We ran r²SCAN-L on a substitutional lead impurity at the aluminum site (Pb_Al) in ordered Fe3Ga0.5Al0.5 [P4/mmm] (on 1 of 4 sublattice sites) (remark: doubtful: it includes the strain energy of another functional's geometry) and found that its substitutional energy is 2.62 eV.

We ran rev-vdW-DF2 on SnPtSSe3 [P3m1] and found that its density of states within about 0.4 eV of the Fermi energy is 0.156 states/eV per atom.

When a neutral gallium vacancy defect (Vac_Ga) (site 3 of 4) in YZr2Ga9 [P4/mmm] (24-atom host supercell) is calculated with PBEsol, the density of states within about 0.4 eV of the Fermi energy is 0.352 states/eV per atom.

We ran PET-OMat-S (machine-learned potential) on Zn4Sn4PNAs6 [P1] and found that its heat of formation is -0.12 eV per atom.

We ran r²SCAN+SOC on a substitutional gallium impurity at the aluminum site (Ga_Al) in HfRuCoAl [F-43m] (on 1 of 8 sublattice sites) and found that its substitutional energy is 0.54 eV.

We ran r2SCAN on a substitutional copper impurity at the palladium site (Cu_Pd) in MgRh2PdB [P2/m] (on 1 of 6 sublattice sites) and found that its cell length a is 4.082 Å, its unit-cell edge length b is 4.083 Å, its c-axis lattice parameter is 4.091 Å, its ⟨d_NN⟩ (dopant site, 2-fold coordination) is 1.972 Å and its ΔV/V (per-atom volumes) is -0.844 %.

When a (010)-oriented surface of wolframite-type gallium niobate (11.1 Å thick layer) is calculated with HSE06, the calculated minimum direct energy gap is 4.364 eV.

We ran vdW-DF2 on a (100)-oriented surface of RhNi3 [I4/mmm] (7.1 Å thick layer) and found that its magnetic moment is 0.68 Bohr magnetons per atom.

When a 2D slab of Zr3TaSe8 is calculated with LDA, the density of states within about 0.4 eV of the Fermi energy is 0.335 states/eV per atom.

We ran OFR2 on Si substituting for Al in AlB2 [P6/mmm] (1 in 8) and found that its substitutional energy is 2.00 eV.

When Ba6PtNi [P-31c] is calculated with LDA, the density of states within about 0.4 eV of the Fermi energy is 0.857 states/eV per atom.

When a (0001) thin film of CoNi3Cu2 (thickness ~12 Å, Ru replacing the outermost Ni atoms) is calculated with r2SCAN (remark: doubtful), the density of states within about 0.2 eV of the Fermi energy is 0.825 states/eV per atom.

When a substitutional hafnium impurity at the scandium site (Hf_Sc) in Y4ScAs5 [I4/m] (on 1 of 4 sublattice sites) is calculated with r2SCAN, the density of states within about 0.4 eV of the Fermi energy is 0.111 states/eV per atom.

We ran r2SCAN on a neutral gallium-on-selenium antisite defect (Ga_Se) (next to 2 Ga and 2 In) in ordered In1.5Ga1.5Se4 [R-3m] (28-atom host supercell, chemical potentials taken from the elemental phases) and found that its ΔE_f is 1.06 eV.

When a substitutional germanium impurity at the tin site (Ge_Sn) in MoSn2 [I4/mcm] (on 1 of 16 sublattice sites) is calculated with rSCAN, the density of states within about 0.4 eV of the Fermi energy is 0.442 states/eV per atom.

When In substituting for Sn in Au5Sn [R32] (1 in 4) is calculated with r2SCAN, the density of states within about 0.4 eV of the Fermi energy is 0.270 states/eV per atom.